Compound	Space group	Method	Result	experiment
yttrium orthoaluminate	#62	RPBE	bulk modulus K 178 GPa	bulk modulus 192 GPa
K2AgVS4	Fddd	vdW-DF2	ΔE_f -1.1 eV per atom	-